First-principles data

Compound & Space group & Theory & Real dielectric function ε1(633 nm) & ε″(633 nm) \\
\hline
CaAu8 & I4/mmm & DFT (r2SCAN) & -13 & 8.1 \\
ZrIr2 & No. 141 & DFT (r2SCAN) & 10 & 31 \\
LiAcPt2Si2 & No. 164 & DFT (r2SCAN) & 0.62 & 14 \\
SrCu4P2 & No. 166 & DFT (r2SCAN) & 9.1 & 16 \\
Sr2Pd3CuGe4 & No. 115 & DFT (r2SCAN) & -11 & 10 \\
CuPtSe3 & C2/m & DFT (r2SCAN) & 8.5 & 18 \\
PtZn2 & No. 63 & DFT (r2SCAN) & -8.3 & 12 \\
Sc3PtO & No. 63 & DFT (r2SCAN) & -2.2 & 14 \\
Pd4CuSn & No. 12 & DFT (r2SCAN) & -8.4 & 15 \\
MgZrPt & No. 62 & DFT (r2SCAN) & 0.34 & 14 \\
Co2NiSi2 & No. 51 & DFT (r2SCAN) & -3.2 & 17 \\
NbCoGa5 & No. 123 & DFT (r2SCAN) & 1.7 & 20 \\
Sc4NiC2Bi & No. 187 & DFT (r2SCAN) & 7.0 & 16 \\
BaAgGa & No. 12 & DFT (r2SCAN) & -1.8 & 14 \\
La2Bi2O7 & No. 227 & DFT (r2SCAN) & 5.1 & 0.04 \\
RhPtIn4 & No. 123 & DFT (r2SCAN) & -8.4 & 6.4 \\
La4PTe3 & No. 139 & r²SCAN+rVV10 & 3.7 & 2.5 \\
Y4SbTe2Se & No. 10 & r²SCAN+rVV10 & 1.4 & 4.4 \\
SrPtAg & P21/c & DFT (r2SCAN) & 0.58 & 12 \\
YGa2Sn & P4/mmm & DFT (r2SCAN) & -15 & 28 \\
La2Ni2Sb & No. 127 & DFT (r2SCAN) & 0.33 & 20 \\
CaMn2C2 & No. 70 & DFT (r2SCAN) & 4.2 & 14 \\
Ru4AlGe3 & No. 123 & DFT (r2SCAN) & 6.7 & 13 \\
PdPt2Au & No. 166 & DFT (r2SCAN) & -17 & 19 \\
ThRu3Si2 & No. 191 & DFT (r2SCAN) & 7.5 & 15 \\
Pd5ZnAs & No. 123 & DFT (r2SCAN) & -5.0 & 24 \\
Mg3Ag2Zn4 & No. 12 & DFT (r2SCAN) & -19 & 28 \\
MgHf6Zr & No. 38 & DFT (r2SCAN) & 0.18 & 21 \\
YNi2Si3 & No. 139 & DFT (r2SCAN) & -2.1 & 13 \\
Hf2V3Ga & R-3m & DFT (r2SCAN) & -1.6 & 21 \\
ordered Ni3In0.5Al0.5 & No. 123 & DFT (r2SCAN) & -12 & 22 \\
CaRh2GaSn & No. 129 & DFT (r2SCAN) & -3.2 & 16 \\